Computed values

| crystal | symmetry | theory | remark | ΔH_mix relative to BaSrAl4O8 (P-31m) and BaSrGa4O8 (P-31m) [meV/atom] |
|---|---|---|---|---|
| GaAl3SrBaO8 | P3, no. 143 | r2SCAN | doubtful: the cell and its end members may not have kept one structure | 1.107 |
| Ga3AlSrBaO8 | P3, no. 143 | PBEsol | doubtful: the cell and its end members may not have kept one structure | 1.045 |